[r2SCAN] trigonal Sn₇Mg₁₂Sr₂ [P3̄]: second-order elastic constant C11 = 92.1 GPa, second-order elastic constant C12 = 23.2 GPa, second-order elastic constant C13 = 22.3 GPa, second-order elastic constant C33 = 80.0 GPa, second-order elastic constant C44 = 23.6 GPa, second-order elastic constant C14 = -1.2 GPa